First-principles data

Q: What does optB88-vdW//rev-vdW-DF2 give for the reaction Ru(cyclo[CH2CHCHCHCHCH])(PhEt)* → Ru(PhEt)* + cyclo[CH2CHCHCHCHCH]* on Ru(0001) (PhEt: ethylbenzene) (remark: this method puts whole depositions too far uphill)?
A: The ΔE_rxn (species adsorbed separately) is -1.02 eV.

Q: What does r2SCAN on r2SCAN+rVV10 geometries give for a C atom (in a molecule with no bond to the surface; bonded to O and Ru; C-O 1.17 Å, C-Ru 1.86 Å) of intact adsorbed tricarbonyl(1,3-cyclohexadiene)ruthenium on OH-terminated amorphous SiO2 (4.1 OH nm⁻²) (at a coverage of 0.69/nm²) (remark: one small patch, and a learned potential made the glass; the surface is metastable, as it has a lower form)?
A: The ground-state Bader charge of C is 0.91 e, the QTAIM charge of C in the presence of the core hole, including the hole's charge is 0.31 e and the increase in the adsorbate's Bader electron population with the core hole (an overestimate of the charge transfer) is 0.06.

Q: What does RPBE give for diffusion of Ni through the fcc Al lattice (remark: the same calculation in r2SCAN missed its lab check)?
A: The energy of substitutional Ni above the most favourable Ni configuration there is 0.00 eV, the energy difference between the substitutional Ni–vacancy pair on Al sites and the most stable state of Ni there is 0.63 eV and the energy of the Ni interstitial/interstitialcy relative to the lowest-energy Ni configuration there is 0.89 eV.

Task: estimate the ωB97X-D3(BJ) result for the gas-phase oxidative addition WCp2 + SiH2Cl2 → WH(SiHCl2)Cp2.
Answer: entropy of reaction at 298 K and 1 bar -195.2 J/(mol K) and change in zero-point energy on reaction 12.6 kJ mol⁻¹

Task: estimate the harmonic transition-state theory on rev-vdW-DF2 result for the reaction CHCHC* → CHC* + CH* on Ru/Si-terminated CsCl-type RuSi(110) (remark: this method missed its lab check on barriers).
Answer: decadic logarithm of the forward rate coefficient in s⁻¹ at 200 °C -1.6, decadic logarithm of the forward rate coefficient in s⁻¹ at 300 °C 1.1, decadic logarithm of the forward rate coefficient in s⁻¹ at 400 °C 2.9 and log10 of the reverse rate constant in s⁻¹ at 300 °C, per site at unit coverages 7.8

Task: estimate the RPBE//rev-vdW-DF2 result for CH3CH2C(C)O* → CH3CHC(C)O* + H* on Mo(321).
Answer: activation energy from the adsorbed reactant 0.71 eV

Task: estimate the HSE06 ΔSCF on r2SCAN+rVV10 geometries result for a surface O atom (bonded to 3 La, and to Mo of the adsorbate; 0.1 Å below the adsorbate-free surface's top heavy atom) beside the adsorbed product of the step MoO2Cl2 → MoO2Cl* + Cl* on La2O3(0001) (hexagonal phase, clean surface) (at a coverage of 0.83/nm²) (remark: its lab check passed, but had no case like this; the product may have lower forms; a little less sure, as it converged slowly).
Answer: O 1s XPS peak position on a binding-energy scale zeroed at the adsorbate-free surface's vacuum level and calibrated with one measured line 533.51 eV

Task: estimate the r2SCAN + harmonic transition-state theory result for interstitial oxygen (O_i) diffusion in WC in P-6m2, no. 187 (slowest diffusion direction, parallel to the (001) plane) (remark: not checked against measurements; a lower path may have been missed; most of the impurity would be trapped at vacancies, so a measured diffusivity would be lower).
Answer: log10 of the diffusion coefficient in m²/s at 100 °C -44.5, log10 of the diffusion coefficient in m²/s at 400 °C -27.2, log10 of the diffusion coefficient in m²/s at 800 °C -19.1, activation energy for diffusion from the Arrhenius slope at 400 °C 2.88 eV and log₁₀[D₀/(m² s⁻¹)] at 400 °C -5.6